Computed values

- WSeTe, 2D form, biaxial in-plane strain ε = +2.4%: GGA-PBEsol lowest zone-centre optic mode frequency (negative when imaginary) 139.0 cm-1
- Tl3PBr6 [No. 225], at 1 gigapascals: GGA-PBE lattice constant a 11.11 Å, density 5.446 g/cm3, average nearest-neighbor distance 2.877 Å
- SiC [P63mc]: LAK (remark: doubtful: it includes the strain energy of another functional's geometry) formation energy per atom -0.30 eV/atom [experiment: SiC (β, cubic, F-43m): formation enthalpy = -65.3 kJ/mol (298 K)]
- fluorite-type PtSn2 [Fm-3m]: MS2 formation energy per atom -0.54 eV/atom